{"formula": "a free-standing (01-12) film of 8 cation layers cut from α (corundum, R-3c) Al2O3", "case": "indexed on a 4.8 × 4.8 × 13.0 Å cell, with 2 HF taken up on each face per 24 Å² cell", "xc": "r²SCAN+rVV10", "remark": "not checked against measurements", "cation interlayer distance d_1,2, counted from the surface and averaged over the two sides of the slab [Å]": 1.507, "cation interlayer distance d_2,3, counted from the surface and averaged over the two sides of the slab [Å]": 2.029, "cation interlayer distance d_3,4, counted from the surface and averaged over the two sides of the slab [Å]": 1.425, "cation interlayer distance d_4,5, counted from the surface and averaged over the two sides of the slab [Å]": 2.055}
{"formula": "pristine Cu(111)", "case": "methoxo(methyl)bis(methylcyclopentadienyl)hafnium adsorbed on a full inhibitor layer of aniline (bound by aniline → C6H6N* + ½ H2; 5.4 per nm²), less one molecule per cell,, 1.48 nm² periodic slab, gas held at 10 Pa", "xc": "transition-state theory on r²SCAN+rVV10", "remark": "not checked against measurements; with estimated vibrations", "log10(θ) at adsorption-desorption equilibrium for the intact molecule, 250 °C, reactions ignored": -9.8}
{"formula": "wurtzite AlN with Zn on 16.7% of the cation sites and Hf on 16.7% of the cation sites", "case": "(0001) film at -2% biaxial strain, one quasi-random Al32Zn8Hf8N48 cell", "xc": "DFT (LDA)", "remark": "the same calculation in r2SCAN+rVV10 missed its lab check", "in-plane optical dielectric constant (perpendicular to c)": 5.49, "ion-clamped dielectric constant parallel to c": 5.75}
{"formula": "gas-phase insertion pathway from MoCl₅ + SiF₂ to Mo(SiClF₂)Cl₄", "xc": "collision theory for hard spheres 5 Å across", "remark": "not checked against measurements; no saddle was found, and the real rate may be far lower; may be far slower at low pressure", "log10 of an upper limit on the rate constant (cm³ molecule⁻¹ s⁻¹) at 100 °C in the high-pressure limit": -9.5, "log10 of an upper limit on the rate constant (cm³ molecule⁻¹ s⁻¹) at 200 °C in the high-pressure limit": -9.5, "log10 of an upper limit on the rate constant (cm³ molecule⁻¹ s⁻¹) at 300 °C in the high-pressure limit": -9.4, "log10 of an upper limit on the rate constant (cm³ molecule⁻¹ s⁻¹) at 400 °C in the high-pressure limit": -9.4}